Simulation summary

1. gaseous ZnC12H29N3O in the saturated vapor over solid Zn2(C10H24N3O)2(Et)2 (C10H24N3O has SMILES CN(C)CC([O-])(CN(C)C)CN(C)C), molecular crystal, space group P-1, Z = 1 in the primitive cell: PBE0-D4//rev-vdW-DF2 (remark: the same calculation in rev-vdW-DF2 missed its lab check on differences between like compounds; melting and decomposition are ignored; this method overstates metal-organics' vapor pressures, on average over tenfold) vapor mole fraction yi at P_sat = 1 Torr 0.78